Computed values

formula  symmetry  system  functional  calculated band gap [eV]  measured
AgGaS2O8  C2/m  -  MS2  3.1  -
NbRuP  Pnma  (001) facet, slab thickness = 14.3 Å  HSEsol  0.0  -
IrAg2Zn8  Immm  (010) facet, slab thickness = 10.1 Å  HSE  0.0  -
VMo  Pm-3m  (110) surface, 12.9 Å film  vdW-DF3-opt2  0.0  -
MoCu5  R32  -  HSE  0.0  -
AlSb  P42/mnm  (001) surface, 10.9 Å film  HISS+SOC  1.3  bulk AlSb (zincblende, F-43m): band gap 1.58 eV (300 K)
RhIn2  P-62m  (10-10) facet, slab thickness = 19.2 Å  HSE  0.0  -
Ta2WSn  Ama2  -  WC  0.0  -
AuSn4  -  (010) film, ~12 Å thick, outermost Sn replaced by Sb  GGA-PBEsol  0.0  -
SrNbO3  I4/mcm  (100) facet, slab thickness = 11.3 Å  GGA-PBEsol  0.0  -
Ga2GeTe  I-42d  -  HISS  1.3  -
Zr3Sn  Pm-3m  -  PBEsol+SOC  0.0  Zr3Sn (A15, Pm-3n): band gap 0 eV (a metal, no gap)
InBiO2  P6_3/mmc  -  GGA-PBEsol  0.0  -
Mg2LaAu4Zn  R-3m  (11-20) facet, slab thickness = 9.0 Å  GGA-PBEsol  0.0  -
Ti6In2O  Fm-3m  -  HISS  0.3  -
Ba2Pt3Zn6  P-62m  (10-10) facet, slab thickness = 13.5 Å  HISS  0.0  -
Zr6Al2P  P-62m  -  HSE  0.0  -
Ti3Ni3GeSi2  P-62m  (10-10) facet, slab thickness = 5.3 Å  GGA-PBEsol  0.0  -
RhCoP  P4/nmm  (100) surface, 8.7 Å film  r2SCAN+rVV10  0.0  -
TaPtZn2  P4mm  (110) facet, slab thickness = 6.0 Å  GGA-PBEsol  0.0  -
HfTaSi  I4/mmm  (001) facet, slab thickness = 7.2 Å  HSE  0.0  -
NbPd2  -  (010) film, about 10 Å thick, with Pt for the outermost Pd  HSE12  0.0  -
V3W3Mo  P-1  (001) facet, slab thickness = 12.1 Å  HSE  0.0  -
YSc2N3  Pmmn  -  HISS  1.5  -